First-principles data

| crystal | system | method | remark | electric quadrupole coupling constant C_Q of the O-17 nucleus [MHz] | quadrupole asymmetry parameter η |
|---|---|---|---|---|---|
| amorphous InGaZnO4 (a-InGaZnO4) | O atom (bonded to 2 In, 1 Ga and 1 Zn; 3.37 Å from the defect) at interstitial H (charge +1; as a hydroxyl; nearest metals In at 2.5 Å, In at 2.7 Å, Ga at 2.7 Å, Ga at 2.9 Å and In at 3.1 Å) | r²SCAN | such values missed their lab check; a learned potential made the glass; the sign means little, as η is near 1 | -1.10 | 0.94 |